First-principles data

We ran learned potential, on a structure that it relaxed and DFT didn't on the (1 1 0) face of intermetallic LiMgPdGa [F-43m, cubic] (slab: large) and found that its adsorption energy of OH by a learned potential, on a structure that it relaxed and DFT didn't is -1.91 eV, its adsorption energy of OOH by a learned potential, on a structure that it relaxed and DFT didn't is 1.689 eV and its adsorption energy of OH less that of OOH by a learned potential, on a structure that it relaxed and DFT didn't is -3.60 eV.